Q: What does r²SCAN give for chalcopyrite CdSnP₂ in I4̄2d?
A: The crystallographic density D_x is 4.769 g/cm^3, the average nearest-neighbour interatomic distance is 2.536 Å, the a is 5.933 Å, the c is 11.60 Å and the average distance from the Cd site to its 4 nearest neighbors is 2.578 Å.
In the lab, it shows a density of 4.853 g/cm³ (chalcopyrite, X-ray) and a = 5.9, c = 11.518 Å (chalcopyrite, 298 K).